crystal, case, theory, remark, electric quadrupole coupling constant C_Q of the O-17 nucleus [MHz]
amorphous InGaZnO4 cooled from the melt at 270 K/ps, "O atom (bonded to 1 In, 1 Ga and 1 Zn; 2.11 Å from the defect) at interstitial H (charge -1; as a hydroxyl; nearest metals Zn at 2.4 Å, Zn at 2.5 Å, Ga at 2.5 Å, Zn at 2.9 Å and Zn at 3.1 Å)", HSE06 on r2SCAN geometries, "such values missed their lab check; a learned potential made the glass; metals trap two of the electrons, and in HSE06 such forms are almost never as stable as charge +1", -3.82